r2SCAN+rVV10 predicts that a neutral In atom on Si's site in H-saturated Si(001)-(2×1) with in-plane strain ε<sub>xx</sub> = ε<sub>yy</sub> = −1.5% (2.29 nm² surface cell) has a Hirshfeld charge of the In atom (in the top atomic layer) of 0.18 e, a Hirshfeld charge of the In atom (in the second atomic layer) of 0.10 e, a Hirshfeld charge of the In atom (in the third atomic layer (between the dimer rows)) of 0.10 e, a Hirshfeld charge of the In atom (in the third atomic layer (under a dimer row)) of 0.10 e, a Hirshfeld charge of the In atom (in the fourth atomic layer (between the dimer rows)) of 0.10 e and a Hirshfeld charge of the In atom (in the fourth atomic layer (under a dimer row)) of 0.08 e.